Simulation summary

## antipolar Pbca phase of HfO₂ with uncompensated oxygen vacancies at 3.12% of the oxygen sites, Hf₃₂O₆₂ cell, energetically most favorable orientation of this phase when held to the polar phase's (001) plane at +2% equibiaxial strain
r2SCAN+rVV10 results
effective coordination number (ECN) of Hf: 6.6
average bond distance of Hf to its bonded neighbors: 2.144 Å
effective coordination number (ECN) of O: 3.4
average bond distance of O to its bonded neighbors: 2.143 Å